Computed values

rigid-ion Morse (force field) gives cubic ordered Sr$_{0.25}$Ca$_{0.75}$O [P$\bar{4}$3m] a bulk modulus of 69 GPa.
rVV10 gives monoclinic SbAsSSe$_{2}$ [C2/m] a bulk modulus of 40 GPa.
MACE-MPA-0 (machine-learned potential) gives MoCo5 [Cmmm] a bulk modulus of 206 GPa.
PET-OMAD-S (machine-learned potential) gives triclinic In$_{2}$Al$_{3}$GaP$_{6}$ [P1] a bulk modulus of 76 GPa.
SevenNet-l3i5 (machine-learned potential) gives hexagonal NbB$_{4}$ [P6$_{3}$/mmc] a bulk modulus of 254 GPa.
DFT-PBEsol gives Ca2Pt3Sn [R-3m] a bulk modulus of 124 GPa.
DFT-PBEsol predicts that hexagonal Ta$_{4}$Mo$_{3}$ [P6/mmm] has a bulk modulus of 232 GPa.
PET-OMat-S (machine-learned potential) predicts that orthorhombic YCo$_{2}$Ni$_{2}$Sn [Cmmm] has a bulk modulus of 123 GPa.
MACE-MPA-0 (machine-learned potential) gives monoclinic SrSb$_{3}$ [C2/m] a bulk modulus of 32 GPa.
HISS+SOC predicts that BaSnV2O8 [P-3m1] has a bulk modulus of 77 GPa.
DFT-r2SCAN gives hexagonal MoRh [P$\bar{6}$m2] a bulk modulus of 283 GPa.
DFT-r2SCAN gives orthorhombic BaMg$_{2}$As$_{2}$ [Fddd] a bulk modulus of 48 GPa.
PET-OMAD-S (machine-learned potential) gives pyrite-type PtBi$_{2}$ [Pa$\bar{3}$] a bulk modulus of 88 GPa.
PET-MAD-S 1.6 (machine-learned potential) predicts that orthorhombic MoNb$_{2}$TaC$_{4}$ [Pmmm] has a bulk modulus of 253 GPa.
DFT-r2SCAN gives trigonal In$_{2}$AlP$_{2}$As [P$\bar{3}$m1] a bulk modulus of 87 GPa.
DFT-PBEsol predicts that tetragonal BaGeP$_{2}$ [I$\bar{4}$2d] has a bulk modulus of 51 GPa.
revPBE0 gives Pb4CdS5 [R-3m] a bulk modulus of 58 GPa.
DFT-PBEsol gives La2GaSe [R-3m] a bulk modulus of 62 GPa.
DFT (LDA) gives SbAlO2S [P4mm] (remark: doubtful: the cell is unstable against strain in DFT) a bulk modulus of 120 GPa.
PET-OMAD-S+D3(BJ) (machine-learned potential) gives rhombohedral TiP$_{2}$S$_{6}$ [R3] a bulk modulus of 25 GPa.
DFT-PBEsol predicts that monoclinic CoAlSi [P2$_{1}$/m] has a bulk modulus of 153 GPa.
DFT-r2SCAN gives cubic CdY$_{2}$Ag [Fm$\bar{3}$m] a bulk modulus of 67 GPa.
SG4 gives rhombohedral SrSnF$_{6}$ [R$\bar{3}$] a bulk modulus of 6 GPa.
DFT-r2SCAN predicts that GeC3 [Imm2] has a bulk modulus of 262 GPa.